First-principles data

PaSbAs (P4/nmm, no. 129) by r2SCAN meta-GGA => formation energy -0.77 eV atom⁻¹
Rh₂CuSi (P4/mmm, no. 123) by r2SCAN meta-GGA => formation energy -0.53 eV atom⁻¹
Sr2TaMoO6 (C2/m) by r2SCAN meta-GGA => formation energy -2.98 eV atom⁻¹
Nb₃MnCo₄B₂ (P4/mbm, no. 127) by r2SCAN meta-GGA => formation energy -0.29 eV atom⁻¹
Li3Ge (C2/m) by DFT (PBE) => formation energy -0.35 eV atom⁻¹
LiNiCrF₆ (P4₂nm, no. 102) by r2SCAN+U => formation energy -2.85 eV atom⁻¹
Li₄Cr₂Ti₃O₁₁ (C2/m, no. 12) by r2SCAN meta-GGA => formation energy -2.76 eV atom⁻¹
Ni₃MnCl₈ (R3̄m, no. 166) by r2SCAN+U+rVV10 => formation energy -1.18 eV atom⁻¹
CsNaLa₂O₄ (P2₁/m, no. 11) by r2SCAN+rVV10 => formation energy -2.83 eV atom⁻¹
NaCa2TiO4 (Cmmm) by r2SCAN meta-GGA => formation energy -2.92 eV atom⁻¹
Mn₂CoSn (F4̄3m, no. 216) by r2SCAN meta-GGA => formation energy -0.02 eV atom⁻¹
Pr₄SbO₄I (Cmmm, no. 65) by DFT (PBE) => formation energy -2.66 eV atom⁻¹
ZnAl₂Te₄ (Pc, no. 7) by r2SCAN meta-GGA => formation energy -0.57 eV atom⁻¹
B4Se3S3 (P63/m) by r2SCAN+rVV10 => formation energy -0.29 eV atom⁻¹
InCl (P6₃/mmc, no. 194) by DFT (PBE) => formation energy -0.81 eV atom⁻¹ [measured: InCl (P213): formation enthalpy -186 kJ/mol (298 K)]
Nb₄Tl₂C₃ (P3̄m1, no. 164) by r2SCAN meta-GGA => formation energy -0.43 eV atom⁻¹
FeCr₂Se₄ (Fd3̄m, no. 227) by r2SCAN meta-GGA => formation energy -0.71 eV atom⁻¹
K₂RuNbO₆ (Imma, no. 74) by DFT (PBEsol) => formation energy -1.88 eV atom⁻¹
Si₂Te (Cmcm, no. 63) by rev-vdW-DF2 => formation energy 0.03 eV atom⁻¹
K₃Na₂Mn₅O₁₀ (P2₁/m, no. 11) by r2SCAN+U+rVV10 => formation energy -1.99 eV atom⁻¹
inverse spinel CoFe₂O₄ (P4₁22, no. 91) by HSE06 hybrid DFT => formation energy -1.72 eV atom⁻¹ [measured: CoFe2O4 (Fd-3m): formation enthalpy -1087.4 kJ/mol, or -1.61 eV/atom (298 K)]
MnNbO₄ (I4̄m2, no. 119) by r2SCAN meta-GGA => formation energy -2.49 eV atom⁻¹
Cs₂NaYBi₂ (Ibam, no. 72) by r2SCAN+rVV10 => formation energy -0.78 eV atom⁻¹
tetradymite-type Hf₂PTe₂ (R3̄m, no. 166) by r2SCAN+rVV10 => formation energy -1.18 eV atom⁻¹